{"formula": "RhPt3", "sg": "P4/mmm", "xc": "SevenNet-l3i5 (machine-learned potential)", "E_form [eV atom⁻¹]": -0.01}